At the r2SCAN+rVV10//rev-vdW-DF2 level, Ti(CH3)CpCl2 adsorbed on Al-terminated γ-TiAl(110) (remark: the same calculation in rev-vdW-DF2 missed its lab check; the slab's lower magnetic state isn't used) shows a ΔE<sub>form</sub> (ref. Ti(s), CH<sub>4</sub>(g), HCl(g), H<sub>2</sub>(g)) of 2.29 eV.
According to optB88-vdW//rev-vdW-DF2, cyclo[CCHCHCHCH] adsorbed on Al/Ni-terminated NiAl(110) precovered with 12.8 Al per nm² (A = 0.94 nm²) (remark: the same calculation in rev-vdW-DF2 missed its lab check on clean surfaces) has a ΔE<sub>f</sub> [CH<sub>4</sub>(g)/H<sub>2</sub>(g) reference] of 5.71 eV and an adsorption energy difference from the bare surface (positive if weaker) of -0.30 eV.
At the RPBE//rev-vdW-DF2 level, CCCHCHCHCC_ads on molybdenum (110) (remark: the same calculation in rev-vdW-DF2 missed its lab check) shows a ΔE<sub>f</sub> [CH<sub>4</sub>(g)/H<sub>2</sub>(g) reference] of 8.12 eV.
At the DFT-r2SCAN level, interstitial hydrogen close to the interface between Al<sub>2</sub>O<sub>3</sub> and GaN(0001) (3.5 Å into the GaN from interface 2, the N face, (000-1), of GaN against Al2O3, bonded to 1 N at charge +1, bonded to 3 Ga at charge -1, Fermi level at the VBM of GaN, against H2 molecules) (remark: one site in one model; the H stays a proton, with its electrons on the stack's own atoms; not checked against measurements) shows a defect formation energy in charge state 0 of 2.77 eV.
According to r2SCAN+rVV10//rev-vdW-DF2, Al(CH<sub>3</sub>)<sub>2</sub>ClI on chlorine-covered, Al-terminated θ-CuAl<sub>2</sub>(001) (Cl coverage 8.2 nm⁻²) (A = 1.46 nm²) (remark: the same calculation in rev-vdW-DF2 missed its lab check on clean surfaces; the surface itself rearranges; the layer rearranges into a higher form than its reference, and a lower one may exist) has an energy of formation from Al(s), CH<sub>4</sub>(g), HCl(g), HI(g) and H<sub>2</sub>(g) of -1.26 eV and an adsorption energy difference from the bare surface (positive if weaker) of 1.56 eV.
According to rev-vdW-DF2, cyclic CH<sub>2</sub>CH<sub>2</sub>CH<sub>2</sub>CH<sub>2</sub>CH<sub>2</sub>CH adsorbed on the Ru(10-11) surface (remark: this method missed its lab check) has a ΔE<sub>f</sub> [CH<sub>4</sub>(g)/H<sub>2</sub>(g) reference] of 3.42 eV.
At the DD-PBE0 level, substitutional F at the O site in amorphous InGaZnO<sub>4</sub> (Fermi level at E<sub>c</sub>, reference states 1/2 F<sub>2</sub> and 1/2 O<sub>2</sub>, first shell of the O site before defect formation: Ga 1.89 Å, Zn 2.07 Å, In 2.13 Å, Zn 2.15 Å) (remark: a learned potential made the glass; not checked against measurements; one site in one model) shows a formation energy in charge state +1 of -0.60 eV.
According to r2SCAN+rVV10//rev-vdW-DF2, CH<sub>3</sub>N(CH<sub>2</sub>)CH<sub>2</sub>CH<sub>2</sub>N(CH<sub>3</sub>)CH<sub>3</sub>/NiSi(111) with mixed Ni/Si termination (remark: the same calculation in rev-vdW-DF2 missed its lab check) has a formation energy referenced to gas-phase CH<sub>4</sub>, NH<sub>3</sub> and H<sub>2</sub> of 4.75 eV.
At the RPBE//rev-vdW-DF2 level, (CH<sub>3</sub>)<sub>3</sub>CN(ads) on the mixed Mo–Si termination of tetragonal MoSi<sub>2</sub>(110) (remark: the same calculation in rev-vdW-DF2 missed its lab check) shows a formation energy referenced to gas-phase CH<sub>4</sub>, NH<sub>3</sub> and H<sub>2</sub> of 3.12 eV.
According to DFT-HSE06, an O vacancy near the interface of a HfO<sub>2</sub> and SiO<sub>2</sub> bilayer on Si(110), HfO<sub>2</sub> outermost (4.8 Å into the amorphous HfO2 from interface 2, the first interface of SiO2 with HfO2, at a site bonded to 3 Hf, Fermi level at the VBM of Si, against O2 molecules) (remark: one site in one model; not checked against measurements) has a defect formation energy in charge state +1 of 5.22 eV and a defect formation energy in charge state 0 of 6.46 eV.
At the RPBE//rev-vdW-DF2 level, CH3CHC adsorbed on Al-terminated Al3Ta(110) (remark: the same calculation in rev-vdW-DF2 missed its lab check) shows a ΔE<sub>f</sub> [CH<sub>4</sub>(g)/H<sub>2</sub>(g) reference] of 3.83 eV.
At the r2SCAN+rVV10//rev-vdW-DF2 level, CFC(O)O_ads on rhodium (211) (remark: the same calculation in rev-vdW-DF2 missed its lab check; the slab's lower magnetic state isn't used) shows a formation energy ΔE<sub>f</sub> with respect to gaseous H<sub>2</sub>O, CH<sub>4</sub>, HF and H<sub>2</sub> of 3.37 eV.
According to DFT-r2SCAN, the N dopant at the O site of amorphous Ga-Zn-O with cation ratio Ga:Zn = 1:1 (O site, original bond lengths 1.79 Å (Ga), 1.90 Å (Zn), 1.95 Å (Zn), Fermi energy at the CBM, relative to ½N<sub>2</sub> and ½O<sub>2</sub>) (remark: a learned potential made the glass; not checked against measurements, and a related check on crystals missed; one site in one model; includes a lasting rearrangement of the glass) has a formation energy in charge state +1 of 5.60 eV.
According to RPBE//rev-vdW-DF2, CHCN on the Al-terminated (100) surface of RuAl (remark: the same calculation in rev-vdW-DF2 missed its lab check) has a formation energy referenced to gas-phase CH<sub>4</sub>, NH<sub>3</sub> and H<sub>2</sub> of 3.39 eV.
According to HISS, the F dopant at the O site of amorphous Ga-Zn-O with cation ratio Ga:Zn = 1:5 (O site with Zn nearest neighbors at 1.93, 1.95, 1.95 and 2.02 Å before doping, E<sub>C</sub> − E<sub>F</sub> = 0, energies referred to ½F<sub>2</sub> and ½O<sub>2</sub>) (remark: a learned potential made the glass; not checked against measurements; one site in one model; the ion has left its site, so it's more like an interstitial near a neutral vacancy) has a formation energy in charge state -1 of 0.09 eV.
According to HISS, an interstitial O<sub>2</sub> molecule in amorphous In-Ga-Zn oxide (In:Ga:Zn = 1:2:1) (next to a cavity, relaxed structure at charge 0: triplet-state O<sub>2</sub>, first O not metal-bound, second O bound to Zn at 2.46 Å, E<sub>F</sub> = E<sub>C</sub>, O<sub>2</sub> gas reference) (remark: a learned potential made the glass; not checked against measurements, and a related check on crystals missed; without dispersion; one site in one model) has a formation energy in charge state 0 of 0.58 eV, a formation energy in charge state -1 of -0.41 eV and a formation energy in charge state -2 of -1.47 eV.
At the optB88-vdW//rev-vdW-DF2 level, CN adsorbed at the Ni-terminated (100) face of δ-Ni<sub>2</sub>Si, with axes b < a < c (remark: the same calculation in rev-vdW-DF2 missed its lab check) shows a formation energy referenced to gas-phase CH<sub>4</sub>, NH<sub>3</sub> and H<sub>2</sub> of 1.88 eV.
According to HISS, interstitial Cl in amorphous In-Ga oxide (In:Ga = 2:1) (at a site where it rests at charge -1 as a chloride ion, with Cl bonded to In at 2.61 Å, In at 2.61 Å, In at 2.89 Å, Fermi level at the conduction band minimum, against ½Cl2) (remark: a learned potential made the glass; not checked against measurements; one site in one model) has a formation energy in charge state -1 of -0.71 eV.
At the RPBE//rev-vdW-DF2 level, CH<sub>2</sub>C(O)CHCC_ads on cobalt (0001) (remark: the same calculation in rev-vdW-DF2 missed its lab check) shows a formation energy referenced to gas-phase CH<sub>4</sub>, H<sub>2</sub>O and H<sub>2</sub> of 8.32 eV.
According to optB88-vdW//rev-vdW-DF2, Ti(CH<sub>3</sub>C(CH<sub>2</sub>)CH<sub>3</sub>)I3 adsorbed on Al<sub>3</sub>Ti(110) terminated by a layer of Al atoms (remark: the same calculation in rev-vdW-DF2 missed its lab check; some starts fell apart, so it may be short-lived) has a ΔE<sub>form</sub> (ref. Ti(s), CH<sub>4</sub>(g), HI(g), H<sub>2</sub>(g)) of -2.77 eV.
At the DFT-r2SCAN level, O_i defect in amorphous In-Ga oxide, cation ratio In:Ga = 1:2 (mean over sites, Fermi level at the conduction band minimum, against ½O<sub>2</sub>) (remark: a learned potential made the glass; not checked against measurements, and a related check on crystals missed) shows a formation energy in charge state 0 of 0.88 eV and a formation energy in charge state -2 of -1.23 eV.
According to DD-PBE0, interstitial O in amorphous In-Ga-Zn oxide (In:Ga:Zn = 2:3:1) (at a site where it rests at charge 0 as a peroxide ion, with O bonded to Ga at 1.94 Å, In at 2.25 Å, Ga at 2.29 Å, and O bonded to In at 2.21 Å, In at 2.35 Å, Fermi level at the conduction band minimum, against ½O2) (remark: a learned potential made the glass; not checked against measurements, and a related check on crystals missed; one site in one model) has a formation energy in charge state 0 of 1.15 eV and a formation energy in charge state -2 of -1.79 eV.
At the optB88-vdW//rev-vdW-DF2 level, SiI<sub>2</sub>CH<sub>3</sub> on the Si-terminated (110) surface of Mo<sub>3</sub>Si (remark: the same calculation in rev-vdW-DF2 missed its lab check) shows a formation energy ΔE<sub>f</sub> with respect to gaseous CH<sub>4</sub>, SiH<sub>4</sub>, HI and H<sub>2</sub> of -3.26 eV.
At the DFT-r2SCAN level, an O vacancy near the interface of amorphous SiO2 on amorphous InGaZnO4 (model 2) (3.2 Å into the amorphous InGaZnO4 from interface 1, at a site bonded to 2 Ga + 1 Zn, Fermi level at the VBM of amorphous InGaZnO4, against O2 molecules) (remark: one site in one model; not converged with the cell's size; not checked against measurements) shows a defect formation energy in charge state +1 of 3.12 eV and a defect formation energy in charge state 0 of 4.23 eV.